HSE06+SOC gives the Si/Si₀.₇₁₈₇₅Ge₀.₁₈₇₅Sn₀.₀₉₃₇₅ heterojunction (substrate: Ge(001)) a calculated band gap Eg of Si of 0.469 eV.